First-principles data

compound & symmetry & method & remark & highest-frequency Γ mode without LO–TO splitting [cm-1] \\
\hline
Li1 Ni2 P2 & I4/mmm, No. 139 & PET-OMAD-S (machine-learned potential) & without LO-TO splitting & 482 \\